Calculated properties

According to PBE0-D3(BJ) on r²SCAN+rVV10 geometries, the reaction In-O + H2S → In-SH + H-O of one molecule with one In-O bond in InGaZnO₄ with an amorphous structure (at one representative 2.13 Å In–O bond, attacked In coordinated by 6 O, leaving O by 1 Ga and 2 In at 98° and 136° to that bond) (remark: a learned potential made the glass; the molecule falls apart with no barrier) has a theoretical cell bandgap at the Γ point after the reaction of 3.19 eV.